Calculated properties

[a mean-field microkinetic model on RPBE//rev-vdW-DF2 (worse than guessing on published processes)] thermal ALD of CoAl on Al/Co-terminated CoAl(110) from Co2(CO)8, then Al(N(CH3)2)3, then H2, doses: 10 Pa for 2 s then 100 Pa for 10 s then 100 Pa for 10 s, with 5 s purges (remark: this model missed its lab check; growth from the precursor alone may be false; the model has no sink for the precursor's carbon, so any that stays limits growth; unlimited, CVD-like growth from an endless supply of gas, off the film's composition, with solid C favoured): net Al growth per cycle (100 °C) = 0.00 atoms/nm², net Co growth per cycle (100 °C) = 1600 atoms/nm², net Al growth per cycle (200 °C) = 0.00 atoms/nm², net Co growth per cycle (200 °C) = 140000 atoms/nm², net Al growth per cycle (300 °C) = 0.0094 atoms/nm², net Co growth per cycle (300 °C) = 170000 atoms/nm²
[a mean-field microkinetic model on RPBE//rev-vdW-DF2 (worse than guessing on published processes)] thermal ALD process for Al₃Ta with Ta(CH₃)₃Cl₂ as the first precursor and Al(C₂H₅)₃ as the second reactant on Al-terminated Al₃Ta(110), doses: 10 Pa for 2 s then 100 Pa for 10 s, with 5 s purges (remark: this model missed its lab check; growth from the precursor alone may be false; the model has no sink for the precursor's carbon, so any that stays limits growth; saturation is unsure, as dense layers rebuild the surface; no growth of Al3Ta; that may be false, as this functional puts deposition too far uphill; not yet steady): net Al growth per cycle (200 °C) = 0.056 atoms/nm², net Ta growth per cycle (200 °C) = 0.00 atoms/nm²
[a mean-field microkinetic model on RPBE//rev-vdW-DF2 (worse than guessing on published processes)] thermal ALD of IrAl on Al/Ir-terminated IrAl(110) from Ir(Me-amd)(CO)2, then AlH(CH3)2, doses: 10 Pa for 2 s then 100 Pa for 10 s, with 5 s purges, Me-amd: N,N'-dimethylacetamidinate (remark: this model missed its lab check; growth from the precursor alone may be false; the precursor already loosens a ligand as it lands; the model has no sink for the precursor's carbon, so any that stays limits growth; unlimited, CVD-like growth from an endless supply of gas, off the film's composition, with solid C favoured): net Al growth per cycle (200 °C) = 0.00 atoms/nm², net Ir growth per cycle (200 °C) = 3.7 atoms/nm², net Al growth per cycle (300 °C) = 0.00 atoms/nm², net Ir growth per cycle (300 °C) = 50 atoms/nm²
[a mean-field microkinetic model on RPBE//rev-vdW-DF2 (worse than guessing on published processes)] thermal ALD of NiAl on Al/Ni-terminated NiAl(110) from Ni(acac)2, then Al(N(CH3)2)3, then H2, doses: 10 Pa for 2 s then 100 Pa for 10 s then 100 Pa for 10 s, with 5 s purges, acac: acetylacetonate (remark: this model missed its lab check; the model has no sink for the precursor's carbon, so any that stays limits growth; saturation is unsure, as dense layers rebuild the surface; no growth of NiAl; that may be false, as this functional puts deposition too far uphill; not yet steady): net Al growth per cycle (400 °C) = 0.00 atoms/nm², net Ni growth per cycle (400 °C) = 0.00 atoms/nm²
[a mean-field microkinetic model on optB88-vdW//rev-vdW-DF2 (worse than guessing on published processes)] thermal ALD of RuAl on Al-terminated RuAl(100) from Ru(acac)2(CO)2, then AlH(CH3)2, doses: 10 Pa for 2 s then 100 Pa for 10 s, with 5 s purges, acac: acetylacetonate (remark: this model missed its lab check; the model has no sink for the precursor's carbon, so any that stays limits growth; some by-products' volatility is assumed; no growth of RuAl, with solid Al2O3 favoured; that may be false, as this functional puts deposition too far uphill; not yet steady): net Al growth per cycle (200 °C) = 0.034 atoms/nm², net Ru growth per cycle (200 °C) = 0.00 atoms/nm²
[a mean-field microkinetic model on RPBE//rev-vdW-DF2 (worse than guessing on published processes)] thermal ALD of Al3Ti on Al-terminated Al3Ti(110) from Ti(N(CH3)2)2Cl2, then Al(CH3)2Cl, then H2, doses: 10 Pa for 2 s then 100 Pa for 10 s then 100 Pa for 10 s, with 5 s purges (remark: this model missed its lab check; growth from the precursor alone may be false; the model has no sink for the precursor's carbon, so any that stays limits growth; saturation is unsure, as dense layers rebuild the surface; no growth of Al3Ti, with solid TiC favoured; that may be false, as this functional puts deposition too far uphill; not yet steady): net Al growth per cycle (100 °C) = -0.021 atoms/nm², net Ti growth per cycle (100 °C) = 0.00 atoms/nm²
[a mean-field microkinetic model on optB88-vdW//rev-vdW-DF2 (worse than guessing on published processes)] thermal ALD of CuAl2 on Al-terminated θ-CuAl2(001) from [Cu(iPr-amd)]2, then AlCl3, then H2, doses: 10 Pa for 2 s then 100 Pa for 10 s then 100 Pa for 10 s, with 5 s purges, iPr-amd: N,N'-diisopropylacetamidinate (remark: this model missed its lab check; the precursor already loosens a ligand as it lands; the model has no sink for the precursor's carbon, so any that stays limits growth; saturation is unsure, as dense layers rebuild the surface; no growth of CuAl2; that may be false, as this functional puts deposition too far uphill): net Al growth per cycle (400 °C) = 0.00 atoms/nm², net Cu growth per cycle (400 °C) = 0.00 atoms/nm²
[a mean-field microkinetic model on r2SCAN+rVV10//rev-vdW-DF2 (worse than guessing on published processes)] thermal ALD of Al3Sc on Al/Sc-terminated Al3Sc(111) from ScCp2Cl, then Al(N(CH3)2)3, then H2, doses: 10 Pa for 2 s then 100 Pa for 10 s then 100 Pa for 10 s, with 5 s purges (remark: this model missed its lab check; the model has no sink for the precursor's carbon, so any that stays limits growth; saturation is unsure, as dense layers rebuild the surface; no growth of Al3Sc, with solid AlN favoured; that may be false, as this functional puts deposition too far uphill): net Al growth per cycle (200 °C) = 0.00 atoms/nm², net Sc growth per cycle (200 °C) = 0.00 atoms/nm²